| Compound | Symmetry | Case | Theory | Result |
|---|---|---|---|---|
| ZrO2: monoclinic ZrO2 with 1 C added and 3 O removed, in charge state −1, structure 8b4f9e | - | - | r2SCAN meta-GGA | total energy change from the initial state -0.37 eV |
| Pt5 Si1 | I4/mcm, no. 140 | - | r2SCAN meta-GGA | net spin moment 0.00 μB/atom |
| B1 Cs1 K2 N2 | I4/mmm, no. 139 | - | r²SCAN+rVV10 | formation energy from the elements -0.61 eV per atom |
| ZnSb2O4 | P42/mbc | - | HSE06 hybrid DFT | computed band gap 3.65 eV |
| Ba3ZrO5 | P4/mmm | - | r2SCAN meta-GGA | formation energy from the elements -3.23 eV per atom |
| Cl12 Hg3 U1 | P-31m, no. 162 | (0001) surface plane | DD-RSH-CAM, with the vacuum from r²SCAN+rVV10 | IP (DD-RSH-CAM) 9.43 eV; depth of the DD-RSH-CAM conduction band minimum below the vacuum level 4.76 eV |
| ScRuSi | Pnma | - | r2SCAN meta-GGA | net spin moment 0.00 μB/atom |
| Ba2 Pt1 Sr1 | P3m1, no. 156 | - | r2SCAN meta-GGA | formation energy from the elements -0.50 eV per atom |